Simulation summary

Cr on BeTe(110) / r²SCAN / interfacial energy γ 1.89 J m⁻²
film of Ba3P2O8(0001) on Sr3V2O8(0001) / r2SCAN+rVV10 / interface separation energy 1.43 J m⁻² / shortest interatomic distance across the interface 2.71 angstrom / interface dipole potential -0.254 eV
MgTi2O5(001)/MoO3(100) interface / r2SCAN+rVV10 with HSE06 band edges / valence band offset (MgTi2O5 relative to MoO3) 2.29 eV / conduction band offset (MgTi2O5 relative to MoO3) 3.54 eV
film of MgO(100) on BaHfN2(001) / r2SCAN+rVV10 / interface separation energy 0.725 J m⁻² / shortest interatomic distance across the interface 2.32 angstrom / interface dipole potential 1.85 eV
film of CaI2(0001) on hexagonal BN(0001) / r2SCAN+rVV10 / interface separation energy 0.227 J m⁻² / shortest interatomic distance across the interface 3.62 angstrom / interface dipole potential 0.108 eV
P63/mmc AuSn(10-11) on Pm-3m BaSnO3(100) / r2SCAN+rVV10 with HSE06 band edges (remark: this method failed a lab check: a barrier's change between two metals on one substrate) / Φ_Bn 0.0173 eV / Φ_Bp 2.57 eV
Ga0.625In0.375As/Ga0.8125Al0.1875As interface on In0.125Ga0.875As(001) / HSE06+SOC / conduction band offset (Ga0.8125Al0.1875As relative to Ga0.625In0.375As) 0.438 eV / valence band offset (Ga0.625In0.375As relative to Ga0.8125Al0.1875As) 0.184 eV / calculated band gap of Ga0.625In0.375As 0.792 eV / calculated band gap of Ga0.8125Al0.1875As 1.41 eV
film of hexagonal YSi2(10-10) on CaS(100) / r2SCAN+rVV10 with HSE06 band edges (remark: this method failed a lab check: a barrier's change between two metals on one substrate) / Φ_Bn 0.928 eV / Φ_Bp 2.47 eV